Calculated properties

Tl₄CaTe₇ [#127] (treated as non-magnetic) was studied in r2SCAN+rVV10, where its ΔHf equals -0.43 eV per atom.
Within r2SCAN, Ti₂GeN [#194] is found to have a ΔHf of -1.30 eV per atom.
Ba₆Ga₂O₃N₄ [#2] was studied in r2SCAN, where its ΔHf equals -1.42 eV per atom.
CaMg₂P₂ [#164] was studied in r2SCAN+rVV10, where its ΔHf equals -1.15 eV per atom.
W₂CuAl₅ [#115] was studied in r2SCAN, where its ΔHf equals -0.20 eV per atom.
Within LDA, Er₃MgHg₄ [#229] is found to have a ΔHf of -0.58 eV per atom.
Ni2In-type strontium difluoride was studied in r2SCAN+rVV10, where its ΔHf equals -4.16 eV per atom. In the lab, SrF2 (Fm-3m) shows a formation enthalpy of -1216.3 kJ/mol (298 K).
MgAu₂O₄ [#88] was studied in B3LYP, where its ΔHf equals -0.87 eV per atom.
Cs₂Cd₂InAlTe₆ [#5] was studied in HSE06, where its ΔHf equals -0.82 eV per atom.
Within r2SCAN, Ga₃GeCN₃ [#31] is found to have a ΔHf of -0.32 eV per atom.
NaSr₂C₆S₂ [#156] was studied in r2SCAN, where its ΔHf equals -0.87 eV per atom.
ZnThN₂ [#194] was studied in HSE06, where its ΔHf equals -1.00 eV per atom.
Within r2SCAN, CuPo [#164] is found to have a ΔHf of 0.05 eV per atom.
Within r2SCAN+rVV10, AgHg₂GaTe₄ [#31] is found to have a ΔHf of -0.23 eV per atom.
Within r2SCAN+rVV10, BeGaAsTe [#31] is found to have a ΔHf of -0.36 eV per atom.
Th₂InN [#129] was studied in r2SCAN, where its ΔHf equals -0.99 eV per atom.